Calculated properties

Task: estimate the r²SCAN+rVV10 result for AcI2Cl (#63).
Answer: hole effective mass along c 1.5 mₑ, hole effective mass along [010] 2.1 mₑ and hole effective mass along [100] 3.4 mₑ

Task: estimate the DFT-r2SCAN result for AcGeIrO6 (#163).
Answer: m_h (∥ ab) 1.9 mₑ

Q: What does r²SCAN+rVV10 give for C12H16N6NiO2S2 (#2)?
A: The hole effective mass at 6° from [11−1] is 3.4 mₑ, the hole effective mass at 5° from [1−10] is 13 mₑ and the hole effective mass at 9° from [101] is 17 mₑ.

Task: estimate the DFT-r2SCAN result for ThNCl (#129).
Answer: m_h (∥ ab) 0.80 mₑ

Q: What does r²SCAN+U give for LaBi4Fe5O15 (lanthanum bismuth iron oxide) (#1)?
A: The hole effective mass at 4° from the a axis is 2.5 mₑ, the hole effective mass at 29° from [011] is 6.3 mₑ and the hole effective mass at 38° from [01−1] is 10 mₑ.

Q: What does r²SCAN+rVV10 give for ReIn2H5 (I4mm)?
A: The m_h (∥ ab) is 0.46 mₑ and the hole effective mass along c is 3.3 mₑ.

Task: estimate the DFT-r2SCAN result for BaAc2ZnO5 (barium actinium zinc oxide) (#140).
Answer: m_h (∥ ab) 1.5 mₑ and hole effective mass along c 1.5 mₑ

Q: What does r²SCAN+rVV10 give for C8H7CoN3O2S2 (#2)?
A: The hole effective mass along [1−10] is 1.8 mₑ.

Q: What does DFT-r2SCAN give for UO2Cl2 (#62)?
A: The hole effective mass along [010] is 0.52 mₑ, the hole effective mass along c is 3.8 mₑ and the hole effective mass along [100] is 6.7 mₑ.

Q: What does DFT-r2SCAN give for HfTi2O6 (hafnium titanium oxide) (#12)?
A: The effective mass of holes at 5° to the ab-plane normal is 0.93 mₑ, the hole effective mass along [010] is 2.4 mₑ and the hole effective mass at 5° from the a axis is 2.5 mₑ.

Q: What does r²SCAN+rVV10 give for C9H8MgN2O6 (#9)?
A: The effective mass of holes at 10° to the c-axis is 3.3 mₑ and the effective hole mass along a direction tilted 10° from the normal to the b–c plane is 7.2 mₑ.

Task: estimate the r²SCAN+rVV10 result for Mo3Se4S2 (P3m1).
Answer: m_h (∥ ab) 0.98 mₑ and hole effective mass along c 2.2 mₑ

Q: What does DFT-r2SCAN give for NaSr4Sb3O12 (#14)?
A: The effective mass of holes at 11° to the ab-plane normal is 2.6 mₑ, the hole effective mass along [010] is 3.1 mₑ and the hole effective mass at 11° from the a axis is 5.3 mₑ.

Q: What does DFT-r2SCAN give for NaLa(CO3)2 (#26)?
A: The hole effective mass along [100] is 1.7 mₑ, the hole effective mass along [010] is 8.3 mₑ and the hole effective mass along c is 11 mₑ.

Task: estimate the DFT-r2SCAN result for Eu(SeO3)Cl (Pnma).
Answer: hole effective mass along [100] 4.7 mₑ, hole effective mass along c 20 mₑ and hole effective mass along [010] 26 mₑ

Q: What does DFT-r2SCAN give for NaLaRu2O8 (sodium lanthanum ruthenium oxide) (#1)?
A: The hole effective mass at 8° from [111] is 11 mₑ, the hole effective mass at 19° from [10−1] is 14 mₑ and the hole effective mass at 15° from [1−11] is 27 mₑ.

Task: estimate the DFT-r2SCAN result for ordered Ba0.5Sr1.5Pb (#26).
Answer: hole effective mass along [100] 0.25 mₑ, hole effective mass along c 0.43 mₑ and hole effective mass along [010] 3.2 mₑ

Task: estimate the DFT-r2SCAN result for Na3Np3ZrS8 (sodium neptunium zirconium sulfide) (#166).
Answer: m_h (∥ ab) 0.75 mₑ

Task: estimate the r²SCAN+rVV10 result for Tl3Sc3NpSe8 (thallium scandium neptunium selenide) (#166).
Answer: m_h (∥ ab) 0.61 mₑ and hole effective mass along c 0.17 mₑ

Task: estimate the DFT-r2SCAN result for BiOF (#62).
Answer: hole effective mass along [010] 1.9 mₑ, hole effective mass along [100] 4.7 mₑ and hole effective mass along c 6.8 mₑ

Task: estimate the DFT-r2SCAN result for Na6OCl4 (#167).
Answer: hole effective mass along c 0.93 mₑ

Q: What does r²SCAN+rVV10 give for Pb4HgBr8 (C2/m)?
A: The hole effective mass along [010] is 1.6 mₑ and the hole effective mass perpendicular to the ab plane is 17 mₑ.

Task: estimate the r²SCAN+rVV10 result for AgPuSe2 (P-421m).
Answer: m_h (∥ ab) 1.2 mₑ and hole effective mass along c 1.5 mₑ

Q: What does r²SCAN+rVV10 give for K2Ta3Cl9 (potassium tantalum chloride) (#12)?
A: The effective hole mass along a direction tilted 13° from the normal to the b–c plane is 5.0 mₑ, the hole effective mass along [010] is 5.9 mₑ and the effective mass of holes at 13° to the c-axis is 18 mₑ.